Computed values

wurtzite AlN co-doped with Mg (8.33% of cation sites) and Zr (8.33% of cation sites), (0001) film, in-plane biaxial strain +1%, a single quasi-random Al40Mg4Zr4N48 configuration / r2SCAN+rVV10 / mean Born effective charge of N (perpendicular to c): -2.61 e / mean Born effective charge of N (along c): -2.81 e
wurtzite GaN with Zn on 16.7% of the cation sites and Hf on 16.7% of the cation sites, stress-free, one quasi-random Ga32Zn8Hf8N48 cell / r2SCAN+rVV10 / mean Born effective charge of N (perpendicular to c): -2.72 e / mean Born effective charge of N (along c): -2.90 e
wurtzite GaN co-doped with Sr (4.17% of cation sites) and Zr (4.17% of cation sites), fully relaxed, single Ga44Sr2Zr2N48 SQS / r2SCAN+rVV10 / mean Born effective charge of N (perpendicular to c): -2.69 e / mean Born effective charge of N (along c): -2.84 e
wurtzite Al0.67Sc0.33N containing 16.7 at.% boron relative to total cations, (0001) film, in-plane biaxial strain -1%, a single quasi-random Al24Sc16B8N48 configuration / r2SCAN+rVV10 / mean Born effective charge of N (perpendicular to c): -2.80 e / mean Born effective charge of N (along c): -2.87 e
wurtzite GaN with Mg on 8.33% of the cation sites and Ti on 8.33% of the cation sites, stress-free, one quasi-random Ga40Mg4Ti4N48 cell / r2SCAN+rVV10 / mean Born effective charge of N (perpendicular to c): -2.67 e / mean Born effective charge of N (along c): -2.84 e
wurtzite GaN with Mg on 8.33% of the cation sites and Hf on 8.33% of the cation sites, (0001) film at +2% biaxial strain, one quasi-random Ga40Mg4Hf4N48 cell / r2SCAN+rVV10 / mean Born effective charge of N (perpendicular to c): -2.69 e / mean Born effective charge of N (along c): -2.86 e
wurtzite GaN co-doped with Ca (16.7% of cation sites) and Ti (16.7% of cation sites), fully relaxed, single Ga32Ca8Ti8N48 SQS / r2SCAN+rVV10 / mean Born effective charge of N (perpendicular to c): -2.79 e / mean Born effective charge of N (along c): -2.90 e
wurtzite Al0.67Sc0.33N containing 16.7 at.% gallium relative to total cations, (0001) film, in-plane biaxial strain -1%, a single quasi-random Al24Sc16Ga8N48 configuration / r2SCAN+rVV10 / mean Born effective charge of N (perpendicular to c): -2.77 e / mean Born effective charge of N (along c): -2.91 e
wurtzite AlN with Zn on 8.33% of the cation sites and Si on 8.33% of the cation sites, (0001) film at +1% biaxial strain, one quasi-random Al40Zn4Si4N48 cell / r2SCAN+rVV10 / mean Born effective charge of N (perpendicular to c): -2.54 e / mean Born effective charge of N (along c): -2.70 e
wurtzite Al0.75Sc0.25N containing 16.7 at.% lanthanum relative to total cations, (0001) film, in-plane biaxial strain +1%, a single quasi-random Al28Sc12La8N48 configuration / r2SCAN+rVV10 / mean Born effective charge of N (perpendicular to c): -2.97 e / mean Born effective charge of N (along c): -3.09 e
wurtzite Al0.75Sc0.25N containing 4.17 at.% lutetium relative to total cations, fully relaxed, single Al34Sc12Lu2N48 SQS / r2SCAN+rVV10 / mean Born effective charge of N (perpendicular to c): -2.73 e / mean Born effective charge of N (along c): -2.88 e
wurtzite AlN co-doped with Ga (8.33% of cation sites) and Lu (8.33% of cation sites), fully relaxed, single Al40Ga4Lu4N48 SQS / r2SCAN+rVV10 / mean Born effective charge of N (perpendicular to c): -2.59 e / mean Born effective charge of N (along c): -2.73 e
wurtzite AlN co-doped with Sr (12.5% of cation sites) and Si (12.5% of cation sites), fully relaxed, single Al36Sr6Si6N48 SQS / r2SCAN+rVV10 / mean Born effective charge of N (perpendicular to c): -2.62 e / mean Born effective charge of N (along c): -2.71 e
wurtzite AlN co-doped with Zn (4.17% of cation sites) and Ge (4.17% of cation sites), fully relaxed, single Al44Zn2Ge2N48 SQS / r2SCAN+rVV10 / mean Born effective charge of N (perpendicular to c): -2.53 e / mean Born effective charge of N (along c): -2.68 e
wurtzite AlN with Mg on 16.7% of the cation sites and Zr on 16.7% of the cation sites, (0001) film at -3% biaxial strain, one quasi-random Al32Mg8Zr8N48 cell / r2SCAN+rVV10 / mean Born effective charge of N (perpendicular to c): -2.70 e / mean Born effective charge of N (along c): -2.82 e
wurtzite AlN with Ca on 12.5% of the cation sites and Ti on 12.5% of the cation sites, stress-free, one quasi-random Al36Ca6Ti6N48 cell / r2SCAN+rVV10 / mean Born effective charge of N (perpendicular to c): -2.67 e / mean Born effective charge of N (along c): -2.81 e